Q: What does DFT-PBEsol give for ThNiSi (space group I41md)?
A: The formation energy per atom is -0.84 eV/atom.

Q: What does DFT-r2SCAN give for the trigonal NiPdCo6 (11-20) surface (space group No. 156) (6.3 Å film)?
A: The magnetic moment is 1.57 μB per atom.

Task: estimate the TASK result for a two-dimensional (2D) nanosheet of monoclinic Bi2SSeI2 (space group No. 6) (2 layers).
Answer: computed E_gap 2.44 eV

Q: What does DFT-HSE06 give for the tetragonal InCu8 (100) surface (space group No. 139) (3.9 Å film) (remark: doubtful: it includes the strain energy of another functional's geometry)?
A: The E_surf is 1.44 J m-2.

Q: What does DFT-HSE06 give for the orthorhombic NiRuSi (100) surface (space group No. 62) (8.2 Å film)?
A: The computed E_gap is 0.00 eV.

Task: estimate the PBEsol+SOC result for a (001)-oriented film of AuNi (about 14 Å thick, with Pd for the outermost Au).
Answer: computed E_gap 0.00 eV

Q: What does BEEF-vdW give for Sr3Ca3As4P2 (space group P-62m) (remark: doubtful: the gap is so narrow that the bands may be inverted)?
A: The CBM effective mass is 0.22 m_e.

Q: What does DFT (LDA) give for a sheet of SnZnS2 (space group Cm) (1 layer)?
A: The formation energy per atom is -0.37 eV/atom.

Task: estimate the DFT-PBEsol result for hexagonal Ga2Al2BaO7 (space group No. 176).
Answer: average ε_∞ 3.524, static refractive index n(0) averaged over directions 1.877 and optical anisotropy Δn (n_e − n_o) 0.011

Q: What does PET-OMat-S (machine-learned potential) give for cubic Cu12PtNi3 (space group No. 229)?
A: The bulk modulus B is 163 GPa.

Task: estimate the DFT-PBEsol result for a neutral germanium vacancy (site 4 of 5) in monoclinic ordered Sn0.4Si0.1Ge0.5 (space group No. 8) (30-atom cell).
Answer: DOS within ~0.4 eV of E_F 0.228 states/eV per atom

Task: estimate the r²SCAN+D4 result for the delafossite copper gallium oxide (10-10) surface (space group No. 166) (5.1 Å film).
Answer: E_surf 1.68 J m-2

Task: estimate the DFT-PBEsol result for monoclinic AuBa4PSeS (space group No. 6) (remark: doubtful: the gap is so narrow that the bands may be inverted).
Answer: CBM effective mass 1.08 m_e

Task: estimate the AK13 result for monoclinic barium bismuthate (space group No. 12).
Answer: computed max. energy gap near E_F 0.317 eV and computed occupied-unoccupied gap 0.317 eV

Q: What does SCAN+rVV10 give for an oxygen dopant on a nitrogen site (site 2 of 2) in hexagonal InHf4N3 (space group No. 194) (1 in 18) (remark: doubtful: it includes the strain energy of another functional's geometry)?
A: The substitution energy is -0.64 eV.

Task: estimate the DFT-r2SCAN result for a neutral aluminum vacancy (site 1 of 5) in trigonal Al5GaN6 (space group No. 156) (48-atom cell).
Answer: average nearest-neighbor outward relaxation at the defect site 0.209 Å and largest displacement of a host atom 0.241 Å

Q: What does DFT-PBEsol give for the (10-10) surface of Y3RhAl3Sn2 (space group P-62m) (18.6 Å film)?
A: The WF is 3.48 eV.

Q: What does DFT-PBEsol give for the (100) surface of Zn5SeTe4 (space group I-4m2) (8.5 Å film)?
A: The computed E_gap is 1.63 eV.

Task: estimate the DFT-HSE06 result for a cobalt dopant on a rhodium site (12-fold site) in monoclinic Ga4CuRh3 (space group No. 12) (1 in 12).
Answer: DOS within ~0.4 eV of E_F 0.198 states/eV per atom

Task: estimate the DFT-HSE06 result for the hexagonal BiSnAu2 (11-20) surface (space group No. 187) (8.9 Å film).
Answer: WF 4.39 eV

Q: What does MACE-MPA-0 (machine-learned potential) give for Ba3SrSe3Te (space group Pmmm)?
A: The V/N is 37.5 A^3/atom.

Q: What does SCAN give for the (100) face of monoclinic niobium diarsenide (NbAs2) (space group No. 12) (4.1 Å film) (remark: doubtful: it includes the strain energy of another functional's geometry)?
A: The E_surf is 1.15 J m-2.

Q: What does DFT (LDA) give for monoclinic Nb2Ta2ZrHf (space group No. 8) (remark: doubtful: it includes the strain energy of another functional's geometry)?
A: The E_mix (ref. HfTaNb and ZrTaNb, both P3m1) is 0.858 meV per atom.

Q: What does optB88-vdW give for the hexagonal Cu3Rh3Ir (0001) surface (space group No. 176) (8.6 Å film)?
A: The DOS within ~0.2 eV of E_F is 1.188 states/eV per atom.